Crystal	Functional	Remark	Result
tetragonal copper gallium diselenide (110)/tetragonal InGaP2 (100) [zincblende (110)]	r2SCAN+rVV10	not checked against measurements	barrier height for holes going from CuGaSe2 to InGaP2 0.42 eV; barrier height for electrons going from InGaP2 to CuGaSe2 -0.39 eV
tetragonal tin (101) contact to paraelectric barium aluminate (0001)	r2SCAN+rVV10 with HSE06 band edges	this method failed a lab check: a barrier's change between two metals on one substrate	Schottky barrier to the conduction band 1.07 eV; Schottky barrier to the valence band 4.56 eV